Q: What does DFT (PBEsol) give for a (112̄0) slab of indium gallium antimonide (InGaSb₂) (P3m1) (8.9 Å slab)?
A: The electron affinity is 3.88 eV.

Q: What does revPBE+D3 give for the (010) surface of GeSi2N4 (P21/m) (7.4 Å film)?
A: The electron affinity is 4.61 eV.

Task: estimate the PW91 result for the (11-20) surface of In2NAs (R3m) (7.7 Å film).
Answer: electron affinity 4.46 eV

Task: estimate the DFT (PBE) result for the (11-20) surface of PbSnSeTe (R3m) (4.4 Å film).
Answer: electron affinity 3.53 eV

Q: What does DFT (PBEsol) give for gamma-TaNO(100) surface (12.4 Å slab)?
A: The electron affinity is 4.73 eV.

Task: estimate the HSE06 hybrid DFT result for S substituting for Br in a sheet of NiBr2 (1 in 24) (remark: doubtful: the run may have ended in a false, metastable or unconverged electronic or spin state).
Answer: electron affinity 5.74 eV

Task: estimate the DFT (PBEsol) result for a (001)-cut slab of copper sulfide (Cu₂S) (approx. thickness 8 Å, Li instead of the outermost Cu).
Answer: electron affinity 2.61 eV

Q: What does r2SCAN meta-GGA give for a free-standing 2D crystal of BiScSSeTe (remark: doubtful)?
A: The electron affinity is 4.94 eV.

Q: What does HSE06@PBE give for the (010) surface of MgZn3O4 (Cm) (8.1 Å film)?
A: The electron affinity is 3.85 eV.

Task: estimate the HSE06@PBE result for a free-standing 2D crystal of WSeS (C2/m) (4-layer slab).
Answer: electron affinity 3.52 eV

Task: estimate the MS2 result for a free-standing 2D crystal of CrVBr₃Cl₃ (remark: doubtful).
Answer: electron affinity 5.14 eV

Task: estimate the PW91 result for a (101̄0) slab of gallium aluminum nitride (Ga₅AlN₆) (P31m) (14.4 Å slab).
Answer: electron affinity 3.85 eV

Task: estimate the r2SCAN meta-GGA result for the (100) surface of CrNbO4 (I-4m2) (7.7 Å film).
Answer: electron affinity 4.28 eV

Task: estimate the r2SCAN meta-GGA result for a (112̄0) slab of tin silicide (SnSi₃) (P3m1) (H-capped slab of thickness 6.0 Å).
Answer: electron affinity 2.95 eV

Task: estimate the DFT (PBEsol) result for a (110) slab of chromium tantalum oxide (CrTaO₄) (I4₁md) (4.7 Å slab).
Answer: electron affinity 5.03 eV

Q: What does r2SCAN meta-GGA give for a free-standing 2D crystal of 2H beta-GaSe (2-layer slab)?
A: The electron affinity is 3.63 eV.
As measured, GaSe (phase not stated) has an electron affinity of 3.35 eV.

Task: estimate the DFT (PBE) result for a free-standing 2D crystal of scandium telluride (Sc₂Te₃).
Answer: electron affinity 4.72 eV

Task: estimate the DFT (PBEsol) result for a free-standing 2D crystal of SnGeSe₄.
Answer: electron affinity 5.51 eV

Task: estimate the PW91 result for a (010) slab of tantalum oxide (Ta₂O₅) (Cmmm) (19.5 Å slab).
Answer: electron affinity 4.69 eV
As measured, Ta2O5 (phase not stated) has an electron affinity of 3.3 eV.

Q: What does DFT (PBE) give for a (010) slab of ferroselite (FeSe₂) (14.5 Å slab) (remark: doubtful)?
A: The electron affinity is 4.88 eV.

Q: What does HSE06@PBE give for a (112̄0) slab of cesium bismuth fluoride (CsBiF₆) (R3̄) (8.0 Å slab)?
A: The electron affinity is 5.98 eV.

Q: What does DFT (PBEsol) give for LaSbTe(100) surface (P4/nmm) (4.4 Å slab)?
A: The electron affinity is 4.86 eV.

Task: estimate the PBE0@PBE result for a (112̄0) slab of lithium bismuth oxide (LiBiO₃) (R3̄c) (10.8 Å slab).
Answer: electron affinity 7.15 eV

Q: What does DFT (PBE) give for a free-standing 2D crystal of Mo₂W₂S₅Se₃ (Cm) (1L) (remark: doubtful)?
A: The electron affinity is 3.71 eV.

Task: estimate the DFT (PBEsol) result for AlIn₂Sb₂As(112̄0) surface (P3m1) (8.9 Å slab).
Answer: electron affinity 3.99 eV

Task: estimate the HSE06@PBE result for a (101̄0) slab of indium gallium arsenide (InGa₅As₆) (P31m) (12.1 Å slab).
Answer: electron affinity 3.63 eV

Task: estimate the r2SCAN meta-GGA result for a neutral bismuth antisite on the antimony site in a sheet of Bi₄Sb₂Te₉ (30-site supercell).
Answer: electron affinity 4.33 eV

Q: What does PBE+D3(BJ) give for a free-standing 2D crystal of tungsten molybdenum sulfide (W₂MoS₆) (Cm) (1L)?
A: The electron affinity is 3.95 eV.

Q: What does DFT-LDA give for a free-standing 2D crystal of SnGeSSe (Pm) (2-layer slab) (remark: doubtful)?
A: The electron affinity is 4.18 eV.

Task: estimate the SCAN result for zinc-blende BeS(110) surface (F4̄3m) (10.3 Å slab).
Answer: electron affinity 3.36 eV

Q: What does DFT (PBEsol) give for a (110) slab of hieratite (K₂SiF₆) (5.7 Å slab)?
A: The electron affinity is 1.34 eV.

Task: estimate the WC result for GeSiO₄(010) surface (Cmmm) (6.1 Å slab).
Answer: electron affinity 5.33 eV